Simulation summary

Formula	Space group	Case	Theory	Result
InBSb2	R3m	pressure: 3 GPa	r2SCAN meta-GGA	lattice constant a 4.059 Å; lattice constant c 21.03 Å; density 6.129 g/cm³; mean distance to the nearest neighbour 2.410 Å; shortest distance from In to its first shell of neighbours 2.693 Å; longest distance from In to its first shell of neighbours 2.765 Å
Fe7PdB4	Amm2	at 2.5 GPa	optB86b-vdW	calculated band gap 0.00 eV